compound & system & functional & remark & metastable ε(2-/3-) − E$_v$ [eV] & metastable E$_c$ − ε(2-/3-) [eV] \\
\hline
m-HfO$_2$ & W dopant on a Hf site (W$_{\mathrm{Hf}}$) & DFT-HSE06 & some electrons of W_Hf(-3) may be the host's own & 5.29 & 0.40 \\